Computed values

## amorphous SiO2 with 4.1 OH per nm², reaction C6H15Si* + H2 → C6H16Si + H* at a full inhibitor layer of butyl(dimethylamino)dimethylsilane (bound by SiMe2(nBu)(NMe2) + H* → SiC6H15* + C2H7N; 2.1 per nm²), 1.45 nm² cell
HSE06-D3(BJ)//r2SCAN+rVV10 results
remark: r2SCAN+rVV10 missed its lab check on layers' densities and losses; one patch of a glass that a learned potential made; the slab has a lower form
activation barrier relative to the adsorbed state: 2.53 eV
transition-state energy referenced to the reactants at infinite separation: 2.49 eV
E(adsorbed products) − E(separated reactants): 1.06 eV
reaction energy from the separated reactants to the separated products: 1.72 eV
E<sub>des</sub> of the gaseous product: 0.66 eV

## clean TiN (100) facet, reaction [C6H5O3P]H* + MoCl5 → [C6H5O3P]MoCl4* + HCl at a full inhibitor layer of phenylphosphonic acid (bound by PhPO3H2 → PC6H6O3* + ½ H2; 4.5 per nm²), less one molecule per cell,, in-plane cell area 1.78 nm²
rev-vdW-DF2//r2SCAN+rVV10 results
remark: not checked against measurements; an unconfirmed saddle; the adsorbed precursor is ionized, so this holds only at about one per cell
activation barrier relative to the adsorbed state: 2.32 eV

## amorphous HfO<sub>2</sub> film surface with an areal OH density of 6.7/nm², reaction C5H7O2* + H2O → Hacac + OH* at a full inhibitor layer of acetylacetone (enol) (bound by Hacac + OH* → C5H7O2* + H2O; 3.3 per nm²), in-plane cell area 1.19 nm²
HSE06-D3(BJ)//r2SCAN+rVV10 results
remark: r2SCAN+rVV10 missed its lab check on layers' densities and losses; a lower path may exist; one patch of a glass that a learned potential made; the saddle may be that of another motion
activation barrier relative to the adsorbed state: 2.02 eV
transition-state energy referenced to the reactants at infinite separation: 1.22 eV

## hydroxylated monoclinic ZrO<sub>2</sub> (-111) surface with a bridging OH density of 4.5 nm⁻², reaction Ru(cymene)(chd) → Ru(cymene)* + chd (Ru(cymene)(chd) = (1,3-cyclohexadiene)(p-cymene)ruthenium), in-plane cell area 1.33 nm²
optB88-vdW//r2SCAN+rVV10 results
remark: r2SCAN+rVV10 missed its lab check on barriers; a higher saddle may lie on the way; a lower path may exist; an approximate top, which may be no true saddle; crowded by its periodic images; other bonds change too
activation barrier relative to the adsorbed state: 2.28 eV
transition-state energy referenced to the reactants at infinite separation: 0.98 eV

## clean (111) facet of Cu, reaction C3H7O* + H2 → iPrOH + H* at a full inhibitor layer of isopropanol (bound by iPrOH → C3H7O* + ½ H2; 3.4 per nm²), in-plane cell area 1.48 nm²
RPBE//r2SCAN+rVV10 results
remark: r2SCAN+rVV10 missed its lab check on layers' densities and losses
activation barrier relative to the adsorbed state: 0.49 eV
transition-state energy referenced to the reactants at infinite separation: 0.63 eV
E(adsorbed products) − E(separated reactants): -0.41 eV
reaction energy from the separated reactants to the separated products: -0.83 eV
E<sub>des</sub> of the gaseous product: -0.41 eV

## Ru(0001)-(2×2)-O (0.25 ML, hcp sites), reaction Hf(OtBu)4 → Hf(OtBu)3* + OtBu* (Hf(OtBu)4 = tetrakis(tert-butoxo)hafnium), in-plane cell area 1.76 nm²
r2SCAN+rVV10 results
remark: this method missed its lab check on barriers; includes a rearrangement of the surface; the saddle covers only part of the step; the saddle may be that of another motion
activation barrier relative to the adsorbed state: 0.35 eV

## hydrogen-terminated 4H-SiC(0001) surface with one H bonded to each topmost Si, reaction Si-H* + Mo(PhEt)2 → Si-Mo(PhEt)(PhEt·H)* (Mo(PhEt)2 = bis(ethylbenzene)molybdenum), in-plane cell area 0.98 nm²
optB88-vdW//r2SCAN+rVV10 results
remark: r2SCAN+rVV10 missed its lab check on barriers; a higher saddle may lie on the way; a lower path may exist; crowded by its periodic images; on the hexagonally stacked one of this polytype's two terraces; other bonds change too
activation barrier relative to the adsorbed state: 3.08 eV

## clean (110) facet of W, reaction C4H9S* + NH3 → BuSH + NH2* at a full inhibitor layer of butanethiol (bound by BuSH → C4H9S* + ½ H2; 6.1 per nm²), in-plane cell area 1.48 nm²
rev-vdW-DF2//r2SCAN+rVV10 results
remark: r2SCAN+rVV10 missed its lab check on layers' densities and losses; includes a rearrangement of the surface
activation barrier relative to the adsorbed state: 1.34 eV